Relaxed structures from a DFT study of the gas-phase ligand exchange Rh(Me-amd)(CO)2 + AlCl3 → RhCl(CO)2 + Al(Me-amd)Cl2; Me-amd: N,N'-dimethylacetamidinate

They can include metastable forms and fragments. Learned potentials proposed many of the starting structures.

The reactants' complex (1 Al, 6 C, 3 Cl, 9 H, 2 N, 2 O and 1 Rh atoms, singlet), relaxed in ωB97X-D3(BJ):
24
pbc="F F F"
Rh 1.333 -1.034 0.378
C -0.508 -1.443 -2.302
H -1.473 -1.096 -2.697
H -0.551 -2.533 -2.157
H 0.278 -1.224 -3.04
N -0.152 -0.809 -1.053
C -0.837 0.048 -0.392
C -2.226 0.539 -0.64
H -2.619 0.193 -1.603
H -2.891 0.181 0.16
H -2.224 1.639 -0.613
N -0.07 0.537 0.697
C -0.8 0.737 1.963
H -0.073 1.013 2.737
H -1.532 1.555 1.878
H -1.31 -0.189 2.273
C 2.403 -0.976 1.925
O 3.026 -0.971 2.875
C 2.324 -2.478 -0.272
O 2.903 -3.359 -0.702
Al 1.031 2.071 0.241
Cl 2.309 2.34 1.911
Cl 2.033 1.599 -1.57
Cl -0.373 3.659 0.005

An intermediate (1 Al, 6 C, 3 Cl, 9 H, 2 N, 2 O and 1 Rh atoms, singlet), relaxed in ωB97X-D3(BJ):
24
pbc="F F F"
Rh 0.553 -0.799 -1.93
C 2.08 -1.361 0.588
H 2.692 -1.672 -0.269
H 2.725 -0.76 1.248
H 1.768 -2.273 1.126
N 0.938 -0.601 0.089
C 0.164 0.091 0.889
C 0.297 0.004 2.39
H 1.153 -0.6 2.705
H -0.613 -0.447 2.812
H 0.394 1.011 2.822
N -0.784 0.892 0.377
C -1.815 1.436 1.267
H -2.325 0.639 1.83
H -1.417 2.181 1.974
H -2.578 1.942 0.659
C 0.226 -0.934 -3.794
O 0.027 -0.992 -4.91
C -0.203 -2.46 -1.588
O -0.691 -3.458 -1.337
Al -0.74 1.761 -1.279
Cl 1.279 1.473 -2.17
Cl -2.256 1.087 -2.602
Cl -0.874 3.843 -0.898
